Calculated properties

1. orthorhombic ThFeCo2Ni2 (space group Cmmm, No. 65): r2SCAN meta-GGA density 10.16 g/cm³, energy above competing phases 88 meV/atom, cohesive energy 5.08 eV/atom, states at Fermi level 0.69 per eV per atom
2. orthorhombic Ta2Nb3B6 (space group Cmmm, No. 65): DFT (PBE) density 9.84 g/cm³, energy above competing phases 1 meV/atom, cohesive energy 7.60 eV/atom, states at Fermi level 0.26 per eV per atom
3. orthorhombic TlAuSe2 (space group Pmmm, No. 47): r2SCAN meta-GGA density 8.10 g/cm³, energy above competing phases 33 meV/atom, cohesive energy 2.88 eV/atom, states at Fermi level 0.11 per eV per atom
4. trigonal ScCuBeP2 (space group P3m1, No. 156): r2SCAN meta-GGA density 3.99 g/cm³, energy above competing phases -29 meV/atom, cohesive energy 4.55 eV/atom, states at Fermi level 0.05 per eV per atom